HfZrMoIr (F-43m) was studied in MACE-MPA-0 (machine-learned potential), where its aggregate compressional wave velocity V<sub>P</sub> equals 5.245 km/s, its polycrystalline transverse sound velocity equals 2.842 km/s and its elastic-constant Debye temperature T<sub>D</sub> equals 361.8 K.

Within rVV10, a freestanding sheet of SbSe<sub>2</sub> (No. 166) (1 layer) is found to have a work function Φ of 5.6 eV.

Within PBEsol, W<sub>2</sub>Mo<sub>4</sub>C<sub>5</sub>Si (No. 156) is found to have a bulk elastic modulus of 343 GPa.

Within LDA, a (010)-oriented film of MgHgS<sub>2</sub> (about 9 Å thick (on the ordered crystal's own axes), with Pb for the outermost Hg) is found to have an electron affinity χ of 4.9 eV.

Within HSE06, a Cu substitutional on Pt in Ca<sub>3</sub>Pt<sub>6</sub>PdB<sub>2</sub> (No. 12) (1 in 18) is found to have a density of states N(E) averaged over approximately E<sub>F</sub> ± 0.4 eV of 0.185 states/eV per atom.

Within HSE06, a neutral Ni vacancy in PdNiIn2 (Fm-3m) (32-atom cell) is found to have a density of states N(E) averaged over approximately E<sub>F</sub> ± 0.4 eV of 0.312 states/eV per atom.

Within rev-vdW-DF2, a B substitutional on C in NbCrGaC (No. 186) (1 in 8) is found to have a density of states N(E) averaged over approximately E<sub>F</sub> ± 0.4 eV of 0.679 states/eV per atom.

Within vdW-DF3-opt2, a sheet of InSiTe3 is found to have an ionisation energy of 5.4 eV.

Si substituting for Ga in Ca4Ag2InGa (R-3m) (1 in 4) was studied in optB88-vdW (remark: doubtful: it includes the strain energy of another functional's geometry), where its substitution energy equals 0.0 eV.

A neutral Au interstitial in La2AuGe (P4/mmm) (32-atom cell, from the pure elements) was studied in BLYP (remark: doubtful: it includes the strain energy of another functional's geometry), where its E<sub>form</sub> equals 1.7 eV.

Within optPBE-vdW, a neutral Pd-on-Si antisite defect (next to 4 Co, 4 Pd and 1 Pt) in Co<sub>2</sub>PtPdSi<sub>2</sub> (No. 99) (24-atom cell, from the pure elements) is found to have an E<sub>form</sub> of 2.9 eV.

A neutral Ga vacancy (site 3 of 5) in Ga5As2Sb3 (Cm) (30-atom cell, from the pure elements) was studied in r2SCAN+D3(BJ)-ATM (remark: doubtful), where its E<sub>form</sub> equals 2.9 eV.